DFT results

When La3TlC (space group Pm-3m) is calculated with PBEsol, the density is 7.641 g cm⁻³, the mean NN distance is 2.795 angstrom, the lattice parameter a is 5.162 angstrom and the ⟨d_NN⟩ (Tl site, 12-fold coordination) is 3.650 angstrom. When Sr2RuNbO6 (strontium ruthenium niobium oxide) (space group P4/mmm) is calculated with PBE, the density is 5.957 g cm⁻³, the mean NN distance is 2.137 angstrom, the lattice parameter a is 4.033 angstrom, the lattice parameter c is 7.973 angstrom and the ⟨d_NN⟩ (Sr site, 12-fold coordination) is 2.846 angstrom. We ran PBE on K2Ta2P3Cl3 (space group Amm2) and found that its density is 4.560 g cm⁻³, its mean NN distance is 2.652 angstrom, its lattice parameter a is 8.785 angstrom, its cell parameter along the b axis is 3.325 angstrom, its lattice parameter c is 15.94 angstrom and its ⟨d_NN⟩ (K site, 4-fold coordination) is 3.168 angstrom. When rock-salt lithium chloride is calculated with PBE, the density is 2.061 g cm⁻³, the mean NN distance is 2.575 angstrom, the lattice parameter a is 5.151 angstrom and the ⟨d_NN⟩ (Li site, 6-fold coordination) is 2.575 angstrom. When it is measured, the density is 2.068 g/cm³ (rock salt, 295 K, X-ray density) and a = 5.13 Å (rock-salt (B1), 298 K). When V3MoO6 (vanadium molybdenum oxide) (space group R3) is calculated with PBEsol, the density is 5.918 g cm⁻³, the mean NN distance is 1.949 angstrom, the lattice parameter a is 4.756 angstrom, the lattice parameter c is 14.82 angstrom and the ⟨d_NN⟩ (V site, 6-fold coordination) is 1.990 angstrom. When zinc blende ZnS (space group F-43m) (-1% biaxial strain in the (001) plane) is calculated with LDA, the density is 4.371 g cm⁻³, the mean NN distance is 2.291 angstrom, the shortest center-to-vertex distance in the S coordination polyhedron is 2.291 angstrom, the longest S–neighbour distance in the first coordination sphere is 2.291 angstrom and the relative change in the (001) interplanar spacing is 1.205 %. Experimentally, unstrained ZnS (sphalerite, F-43m) has a density of 4.04 g/cm³ (CVD material). When Cr3Si (space group Fm-3m) is calculated with PBEsol, the density is 6.815 g cm⁻³, the mean NN distance is 2.442 angstrom, the lattice parameter a is 5.640 angstrom and the ⟨d_NN⟩ (Cr site, 8-fold coordination) is 2.442 angstrom. Experimentally, Cr3Si (Pm-3n) has a density of 6.46 g/cm³ (X-ray density). When Zr3N4 (space group I-43d) is calculated with PBEsol, the density is 5.025 g cm⁻³, the mean NN distance is 2.063 angstrom, the lattice parameter a is 7.582 angstrom and the ⟨d_NN⟩ (Zr site, 4-fold coordination) is 2.063 angstrom. Experimentally, Zr3N4 (phase not stated) has a density of 5.9 g/cm³. When CaSc2ZrO6 (calcium scandium zirconium oxide) (space group R32) is calculated with PBEsol, the density is 4.332 g cm⁻³, the mean NN distance is 2.029 angstrom, the lattice parameter a is 5.570 angstrom, the lattice parameter c is 13.58 angstrom and the ⟨d_NN⟩ (Sc site, 6-fold coordination) is 2.082 angstrom. We ran rev-vdW-DF2 on InBN2 (space group P-6m2) and found that its density is 4.184 g cm⁻³, its mean NN distance is 1.869 angstrom, its lattice parameter a is 3.238 angstrom, its lattice parameter c is 6.717 angstrom and its ⟨d_NN⟩ (In site, 3-fold coordination) is 1.869 angstrom. When Ga3PBiSb (space group P3m1) is calculated with PBEsol, the density is 5.937 g cm⁻³, the mean NN distance is 2.521 angstrom, the lattice parameter a is 4.213 angstrom, the lattice parameter c is 10.39 angstrom and the ⟨d_NN⟩ (Bi site, 4-fold coordination) is 2.683 angstrom. We ran LDA on PbSnSb2 (lead tin antimonide) (space group R3m) and found that its density is 8.160 g cm⁻³, its mean NN distance is 3.043 angstrom, its lattice parameter a is 4.145 angstrom, its lattice parameter c is 23.36 angstrom and its ⟨d_NN⟩ (Sb site, 6-fold coordination) is 3.065 angstrom. When WC-type tantalum(IV) carbide is calculated with PBEsol, the density is 14.13 g cm⁻³, the mean NN distance is 2.258 angstrom, the lattice parameter a is 3.025 angstrom, the lattice parameter c is 2.863 angstrom and the ⟨d_NN⟩ (C site, 6-fold coordination) is 2.258 angstrom. As measured, TaC (cubic, Fm-3m) has a density of 14.65 g/cm³ (single crystal, 298 K). We ran PBEsol on Li2NbOsN6 (lithium niobium osmium nitride) (space group R-3) and found that its density is 5.424 g cm⁻³, its mean NN distance is 2.018 angstrom, its lattice parameter a is 5.318 angstrom, its lattice parameter c is 14.29 angstrom and its ⟨d_NN⟩ (N site, 3-fold coordination) is 2.099 angstrom. When ordered Cd0.5Zn0.5SnO3 (space group R3) (R3 ordering, 50% unlike pairs) is calculated with PBEsol, the density is 6.958 g cm⁻³, the mean NN distance is 2.040 angstrom, the lattice parameter a is 5.437 angstrom and the lattice parameter c is 28.60 angstrom. We ran PBEsol on Al6P4SbAs (space group Pm) and found that its density is 3.014 g cm⁻³, its mean NN distance is 2.397 angstrom, its lattice parameter a is 6.880 angstrom, its cell parameter along the b axis is 3.972 angstrom, its lattice parameter c is 9.728 angstrom and its β angle of the conventional unit cell is 90.07 degrees. We ran rev-vdW-DF2 on Ta2Si4C5Ge (space group P3m1) and found that its density is 6.679 g cm⁻³, its mean NN distance is 1.973 angstrom, its lattice parameter a is 3.124 angstrom, its lattice parameter c is 17.85 angstrom and its d_avg (Ta site to first-shell neighbours) is 2.075 angstrom. We ran PBE on SrBaRu2O6 (space group I-42m) and found that its density is 6.782 g cm⁻³, its mean NN distance is 2.141 angstrom, its lattice parameter a is 5.633 angstrom, its lattice parameter c is 8.072 angstrom and its ⟨d_NN⟩ (Ba site, 4-fold coordination) is 2.711 angstrom. We ran PBEsol on strontium zirconium trioxide (space group Imma) and found that its density is 5.477 g cm⁻³, its mean NN distance is 2.170 angstrom, its lattice parameter a is 5.801 angstrom, its cell parameter along the b axis is 8.145 angstrom, its lattice parameter c is 5.822 angstrom and its ⟨d_NN⟩ (Zr site, 6-fold coordination) is 2.091 angstrom. Measurements on SrZrO3 (Pnma) find a density of 5.48 g/cm³. We ran PBEsol on the Co-Pt-Fe compound CoPtFe (space group P3m1) and found that its density is 13.63 g cm⁻³, its mean NN distance is 2.491 angstrom, its lattice parameter a is 2.650 angstrom, its lattice parameter c is 6.206 angstrom and its ⟨d_NN⟩ (Fe site, 12-fold coordination) is 2.590 angstrom. We ran PBEsol on PbSnC2 (lead tin carbide) (space group P-4m2) and found that its density is 8.557 g cm⁻³, its mean NN distance is 2.206 angstrom, its lattice parameter a is 3.634 angstrom, its lattice parameter c is 5.143 angstrom and its ⟨d_NN⟩ (Sn site, 4-fold coordination) is 2.185 angstrom. We ran PBEsol on Sr2TiBiO6 (strontium titanium bismuth oxide) (space group P4/mmm) and found that its density is 6.274 g cm⁻³, its mean NN distance is 2.149 angstrom, its lattice parameter a is 4.120 angstrom, its lattice parameter c is 8.234 angstrom and its ⟨d_NN⟩ (Ti site, 6-fold coordination) is 2.003 angstrom. When the Ir-Ag-Ni compound Ir6AgNi (space group P-6m2) is calculated with PBEsol, the density is 19.52 g cm⁻³, the mean NN distance is 2.671 angstrom, the lattice parameter a is 5.439 angstrom, the lattice parameter c is 4.382 angstrom and the ⟨d_NN⟩ (Ir site, 12-fold coordination) is 2.710 angstrom. We ran PBE on ordered Mg0.4Zn0.6S0.2Te0.8 (space group Cm) and found that its density is 4.491 g cm⁻³, its mean NN distance is 2.581 angstrom, its lattice parameter a is 14.37 angstrom, its cell parameter along the b axis is 4.360 angstrom, its lattice parameter c is 10.64 angstrom and its β angle of the conventional unit cell is 119.1 degrees. We ran PBE on SrCoOS (space group Pmmm) and found that its density is 4.380 g cm⁻³, its mean NN distance is 2.253 angstrom, its lattice parameter a is 3.883 angstrom, its cell parameter along the b axis is 4.170 angstrom, its lattice parameter c is 4.556 angstrom and its ⟨d_NN⟩ (Co site, 4-fold coordination) is 2.110 angstrom. We ran PBEsol on Fe2GeO (space group Cmmm) and found that its density is 7.236 g cm⁻³, its mean NN distance is 2.114 angstrom, its lattice parameter a is 4.907 angstrom, its cell parameter along the b axis is 7.169 angstrom, its lattice parameter c is 2.613 angstrom and its ⟨d_NN⟩ (Fe site, 2-fold coordination) is 2.005 angstrom. When BiSb3S6 (space group Cm) is calculated with PBE+D3(BJ), the density is 5.267 g cm⁻³, the mean NN distance is 2.677 angstrom, the lattice parameter a is 18.31 angstrom, the cell parameter along the b axis is 3.909 angstrom, the lattice parameter c is 6.804 angstrom and the β angle of the conventional unit cell is 97.06 degrees. We ran PBE on B2 MgLu (space group Pm-3m) and found that its density is 6.406 g cm⁻³, its mean NN distance is 3.225 angstrom, its lattice parameter a is 3.724 angstrom and its ⟨d_NN⟩ (Lu site, 8-fold coordination) is 3.225 angstrom. Experimentally, it has a = 3.7 Å (CsCl type). When CuZn5Te6 (copper zinc telluride) (space group P3m1) is calculated with PBE, the density is 5.541 g cm⁻³, the mean NN distance is 2.649 angstrom, the lattice parameter a is 4.318 angstrom, the lattice parameter c is 21.45 angstrom and the ⟨d_NN⟩ (Cu site, 4-fold coordination) is 2.614 angstrom. We ran PBEsol on NbZrTiN3 (niobium zirconium titanium nitride) (space group P3m1) and found that its density is 7.228 g cm⁻³, its mean NN distance is 2.170 angstrom, its lattice parameter a is 3.095 angstrom and its lattice parameter c is 7.588 angstrom. When Pb3HfTi2O9 (lead hafnium titanium oxide) (space group Pmm2) is calculated with PBE, the density is 8.284 g cm⁻³, the mean NN distance is 2.032 angstrom, the lattice parameter a is 3.987 angstrom, the cell parameter along the b axis is 11.85 angstrom and the lattice parameter c is 4.413 angstrom. We ran r2SCAN on ThAsTe (space group P4/nmm) and found that its density is 8.677 g cm⁻³, its mean NN distance is 3.116 angstrom, its lattice parameter a is 4.338 angstrom, its lattice parameter c is 8.841 angstrom and its ⟨d_NN⟩ (As site, 8-fold coordination) is 3.051 angstrom.